Formula  Space group  Case  Theory  Result
orthorhombic PbTe₂  No. 58  (001) facet, 11.8-Å-thick slab  r2SCAN  avg. NN distance r_NN 2.891 Å; z_max − z_min of the slab's atomic positions 9.431 Å; shortest interatomic contact 2.743 Å
BaAuGe  -  film, in (112̄0) orientation,, roughly 9 angstroms thick, using the ordered phase's crystallographic axes, outermost barium atoms replaced by calcium  PBEsol  avg. NN distance r_NN 2.744 Å; height difference Δz between the highest and lowest atoms 6.759 Å; nearest-neighbour separation between a substitutional atom and the host film 3.224 Å